Computed values

formula & space group & case & measured & method & remark & computed band gap [eV] \\
\hline
Ge3Si2C & Cm & - & - & SCAN & - & 0.00 \\
Al4In2Sb3As3 & P3m1 & - & - & r2SCAN & doubtful: the gap is so narrow that the bands may be crossed or inverted & 0.10 \\
hexagonal delafossite CuScO2 & - & - & CuScO2 (phase not stated): optical gap = 3.3 eV & DD-r²SCANH & - & 4.00 \\
In3Sc2YN6 & Cm & - & - & LDA & - & 1.07 \\
SnSiO3 & Cmcm & - & - & HSE06 & - & 0.46 \\
SnHf4S7Se3 & P3m1 & - & - & rev-vdW-DF2 & - & 0.41 \\
Ba2SrZr2TiO9 & P-3m1 & - & - & HSE06 & - & 4.13 \\
C12H8AuN5O3 & C2 & -1.5% biaxial strain in the (001) plane & - & HSE06+D3(BJ) & - & 2.32 \\